First-principles data

We ran r2SCAN meta-GGA on NiAs-type chromium(II) telluride and found that its vibrational free energy (50 K) is 21 meV/atom, its vibrational free energy (100 K) is 15 meV/atom, its vibrational free energy (200 K) is -10 meV/atom, its vibrational free energy (298 K) is -48 meV/atom, its vibrational free energy (600 K) is -207 meV/atom and its vibrational free energy (1000 K) is -477 meV/atom.
When tungsten aluminium boride MAB phase is calculated with r2SCAN meta-GGA, the vibrational free energy (50 K) is 66 meV/atom, the vibrational free energy (100 K) is 65 meV/atom, the vibrational free energy (200 K) is 57 meV/atom, the vibrational free energy (298 K) is 41 meV/atom, the vibrational free energy (600 K) is -43 meV/atom and the vibrational free energy (1000 K) is -210 meV/atom.
When VS3 (space group P2_1/m) is calculated with r2SCAN+rVV10, the vibrational free energy (50 K) is 49 meV/atom, the vibrational free energy (100 K) is 47 meV/atom, the vibrational free energy (200 K) is 36 meV/atom, the vibrational free energy (298 K) is 15 meV/atom, the vibrational free energy (600 K) is -88 meV/atom and the vibrational free energy (1000 K) is -282 meV/atom.
When K2SrZn2O4 (space group C2/m) is calculated with r2SCAN meta-GGA, the vibrational free energy (50 K) is 45 meV/atom, the vibrational free energy (100 K) is 42 meV/atom, the vibrational free energy (200 K) is 27 meV/atom, the vibrational free energy (298 K) is 3 meV/atom, the vibrational free energy (600 K) is -112 meV/atom and the vibrational free energy (1000 K) is -322 meV/atom.
We ran r2SCAN+U on Be3Mn4Ge3O12S (space group P-43n) and found that its vibrational free energy (50 K) is 79 meV/atom, its vibrational free energy (100 K) is 78 meV/atom, its vibrational free energy (200 K) is 69 meV/atom, its vibrational free energy (298 K) is 55 meV/atom, its vibrational free energy (600 K) is -24 meV/atom and its vibrational free energy (1000 K) is -182 meV/atom.
We ran r2SCAN+rVV10 on Ca2AuBi (space group Fm-3m) and found that its vibrational free energy (50 K) is 16 meV/atom, its vibrational free energy (100 K) is 7 meV/atom, its vibrational free energy (200 K) is -27 meV/atom, its vibrational free energy (298 K) is -72 meV/atom, its vibrational free energy (600 K) is -256 meV/atom and its vibrational free energy (1000 K) is -559 meV/atom.
When Cu2HgGeTeS3 (space group Cm) is calculated with r2SCAN meta-GGA, the vibrational free energy (50 K) is 30 meV/atom, the vibrational free energy (100 K) is 25 meV/atom, the vibrational free energy (200 K) is 2 meV/atom, the vibrational free energy (298 K) is -31 meV/atom, the vibrational free energy (600 K) is -175 meV/atom and the vibrational free energy (1000 K) is -426 meV/atom.
When Cu2MgSn3S8 (space group R-3m) is calculated with r2SCAN meta-GGA, the vibrational free energy (50 K) is 38 meV/atom, the vibrational free energy (100 K) is 35 meV/atom, the vibrational free energy (200 K) is 19 meV/atom, the vibrational free energy (298 K) is -7 meV/atom, the vibrational free energy (600 K) is -128 meV/atom and the vibrational free energy (1000 K) is -348 meV/atom.
We ran r2SCAN meta-GGA on Co2MnGe (space group Fm-3m) and found that its vibrational free energy (50 K) is 41 meV/atom, its vibrational free energy (100 K) is 39 meV/atom, its vibrational free energy (200 K) is 27 meV/atom, its vibrational free energy (298 K) is 5 meV/atom, its vibrational free energy (600 K) is -105 meV/atom and its vibrational free energy (1000 K) is -309 meV/atom.
We ran r2SCAN+rVV10 on SrCaTe2 (space group R-3m) and found that its vibrational free energy (50 K) is 20 meV/atom, its vibrational free energy (100 K) is 13 meV/atom, its vibrational free energy (200 K) is -14 meV/atom, its vibrational free energy (298 K) is -53 meV/atom, its vibrational free energy (600 K) is -216 meV/atom and its vibrational free energy (1000 K) is -492 meV/atom.
We ran r2SCAN+U on Bi5Fe2O12 (space group C2/m) and found that its vibrational free energy (50 K) is 50 meV/atom, its vibrational free energy (100 K) is 47 meV/atom, its vibrational free energy (200 K) is 34 meV/atom, its vibrational free energy (298 K) is 12 meV/atom, its vibrational free energy (600 K) is -95 meV/atom and its vibrational free energy (1000 K) is -294 meV/atom.
When AgAu2F12 (space group P-1) is calculated with r2SCAN+rVV10, the vibrational free energy (50 K) is 54 meV/atom, the vibrational free energy (100 K) is 50 meV/atom, the vibrational free energy (200 K) is 35 meV/atom, the vibrational free energy (298 K) is 11 meV/atom, the vibrational free energy (600 K) is -99 meV/atom and the vibrational free energy (1000 K) is -302 meV/atom.
When rhombohedral lanthanum aluminum oxide is calculated with r2SCAN meta-GGA, the vibrational free energy (50 K) is 69 meV/atom, the vibrational free energy (100 K) is 68 meV/atom, the vibrational free energy (200 K) is 60 meV/atom, the vibrational free energy (298 K) is 45 meV/atom, the vibrational free energy (600 K) is -36 meV/atom and the vibrational free energy (1000 K) is -199 meV/atom.
When PdP3O9 (space group P-1) is calculated with r2SCAN meta-GGA, the vibrational free energy (50 K) is 98 meV/atom, the vibrational free energy (100 K) is 97 meV/atom, the vibrational free energy (200 K) is 90 meV/atom, the vibrational free energy (298 K) is 77 meV/atom, the vibrational free energy (600 K) is 8 meV/atom and the vibrational free energy (1000 K) is -134 meV/atom.
When CaLaAgTe3 (space group P2_1/m) is calculated with r2SCAN+rVV10, the vibrational free energy (50 K) is 18 meV/atom, the vibrational free energy (100 K) is 11 meV/atom, the vibrational free energy (200 K) is -18 meV/atom, the vibrational free energy (298 K) is -58 meV/atom, the vibrational free energy (600 K) is -227 meV/atom and the vibrational free energy (1000 K) is -511 meV/atom.
We ran r2SCAN+rVV10 on LuNb6Cl18 (space group R-3) and found that its vibrational free energy (50 K) is 37 meV/atom, its vibrational free energy (100 K) is 34 meV/atom, its vibrational free energy (200 K) is 18 meV/atom, its vibrational free energy (298 K) is -9 meV/atom, its vibrational free energy (600 K) is -132 meV/atom and its vibrational free energy (1000 K) is -354 meV/atom.
When CuSb2F12 (copper(II) hexafluoroantimonate) (space group P-1) is calculated with r2SCAN+rVV10, the vibrational free energy (50 K) is 57 meV/atom, the vibrational free energy (100 K) is 54 meV/atom, the vibrational free energy (200 K) is 42 meV/atom, the vibrational free energy (298 K) is 21 meV/atom, the vibrational free energy (600 K) is -82 meV/atom and the vibrational free energy (1000 K) is -273 meV/atom.
We ran r2SCAN meta-GGA on pyrite-type magnesium difluoride and found that its vibrational free energy (50 K) is 60 meV/atom, its vibrational free energy (100 K) is 59 meV/atom, its vibrational free energy (200 K) is 51 meV/atom, its vibrational free energy (298 K) is 36 meV/atom, its vibrational free energy (600 K) is -49 meV/atom and its vibrational free energy (1000 K) is -218 meV/atom.
We ran r2SCAN+rVV10 on BaSrMgAsP (space group Cmc2_1) and found that its vibrational free energy (50 K) is 29 meV/atom, its vibrational free energy (100 K) is 24 meV/atom, its vibrational free energy (200 K) is 3 meV/atom, its vibrational free energy (298 K) is -29 meV/atom, its vibrational free energy (600 K) is -170 meV/atom and its vibrational free energy (1000 K) is -417 meV/atom.
When SnGeO3 (space group R-3) is calculated with r2SCAN+rVV10, the vibrational free energy (50 K) is 70 meV/atom, the vibrational free energy (100 K) is 68 meV/atom, the vibrational free energy (200 K) is 59 meV/atom, the vibrational free energy (298 K) is 43 meV/atom, the vibrational free energy (600 K) is -42 meV/atom and the vibrational free energy (1000 K) is -210 meV/atom.
We ran r2SCAN meta-GGA on GaAlO3 (space group R32) and found that its vibrational free energy (50 K) is 82 meV/atom, its vibrational free energy (100 K) is 82 meV/atom, its vibrational free energy (200 K) is 77 meV/atom, its vibrational free energy (298 K) is 66 meV/atom, its vibrational free energy (600 K) is 1 meV/atom and its vibrational free energy (1000 K) is -139 meV/atom.
We ran r2SCAN+rVV10 on ordered Mg0.25Hg0.25Zn0.5Se (space group I-42m) and found that its vibrational free energy (50 K) is 27 meV/atom, its vibrational free energy (100 K) is 21 meV/atom, its vibrational free energy (200 K) is -3 meV/atom, its vibrational free energy (298 K) is -38 meV/atom, its vibrational free energy (600 K) is -188 meV/atom and its vibrational free energy (1000 K) is -446 meV/atom.
When BaCuAs (space group P6_3/mmc) is calculated with r2SCAN+rVV10, the vibrational free energy (50 K) is 21 meV/atom, the vibrational free energy (100 K) is 16 meV/atom, the vibrational free energy (200 K) is -10 meV/atom, the vibrational free energy (298 K) is -47 meV/atom, the vibrational free energy (600 K) is -204 meV/atom and the vibrational free energy (1000 K) is -473 meV/atom.
We ran r2SCAN+rVV10 on YInSeS (space group R3m) and found that its vibrational free energy (50 K) is 23 meV/atom, its vibrational free energy (100 K) is 16 meV/atom, its vibrational free energy (200 K) is -10 meV/atom, its vibrational free energy (298 K) is -48 meV/atom, its vibrational free energy (600 K) is -208 meV/atom and its vibrational free energy (1000 K) is -480 meV/atom.